With DFT (r2SCAN), we obtain for ZnGeAsP(010) [Cc] (ZnGeAsP-terminated, with ZnGeAsP beneath) a surface energy of 0.8 J/m².
Calculations on the (0001) face of hexagonal TmCo3B2 [P6/mmm] (terminated by half a layer of Co over TmB2) with DFT (r2SCAN) yield a surface energy of 2.8 J/m².
With DFT (r2SCAN), we obtain for Zr$_3$RhPd$_2$Al$_3$(10$\bar{1}$0) [P$\bar{6}$2m] (Zr-terminated, with Pd beneath) a surface energy of 2.0 J/m².
With DFT (r2SCAN), we obtain for the (010) surface of HfZrCuSi4 [Cmcm] (ending in Si over Hf) a surface energy of 1.8 J/m².
With DFT (r2SCAN), we obtain for MgAg$_2$Zn(110) [Fm$\bar{3}$m] (MgAg$_2$Zn-terminated, with MgAg$_2$Zn beneath) a surface energy of 1.0 J/m².
Calculations on the (110) surface of Mg2TeS [I-42d] (ending in Mg over TeS) with r2SCAN+rVV10 yield a surface energy of 0.6 J/m².
Calculations on γ-Ca$_2$GeO$_4$(100) (Ca-terminated, with 2 O beneath) with DFT (r2SCAN) yield a surface energy of 1.0 J/m².
With DFT (r2SCAN), we obtain for Tb$_3$Si$_2$S$_8$I(20$\bar{1}$) [C2/c] (S-terminated, with S and S beneath) a surface energy of 0.3 J/m².
Calculations on Sr$_3$WO$_6$(111) [C2/m] (O-terminated, with O and O beneath) with DFT (r2SCAN) yield a surface energy of 0.8 J/m².
Calculations on columbite TiO$_2$(001) (O-terminated, with Ti beneath) with DFT (r2SCAN) yield a surface energy of 1.3 J/m². In the lab, TiO2 (rutile, P42/mnm) shows a mean surface energy of 2.2 J/m² (anhydrous surface).
Calculations on NaCl-type LaAs(111) (terminated by half a plane of La, with As beneath) with r2SCAN+rVV10 yield a surface energy of 1.6 J/m².
With DFT (r2SCAN), we obtain for IrO$_3$(10$\bar{1}$1) [P6$_3$22] (terminated by half a plane of O, with O, O and Ir beneath) a surface energy of 1.2 J/m².
With DFT (r2SCAN), we obtain for La$_3$Ni$_4$Ga$_2$(001) [C2/m] (La-terminated, with Ni beneath) a surface energy of 0.9 J/m².
With DFT (r2SCAN), we obtain for In$_3$GaO$_6$(21$\bar{3}$4) [R$\bar{3}$] (InO-terminated, with InO$_2$ beneath) a surface energy of 1.3 J/m².
With r2SCAN+rVV10, we obtain for C$_{14}$H$_{16}$Ag$_2$F$_6$N$_6$O$_8$S$_2$(100) [C2/m] (terminated by 2 H, with 2 C and ON$_2$ beneath) a surface energy of 0.2 J/m².
Calculations on CdI2-type CoBr$_2$(10$\bar{1}$1) (terminated by half a plane of Co, with Br beneath) with r2SCAN+U+rVV10 yield a surface energy of 0.6 J/m².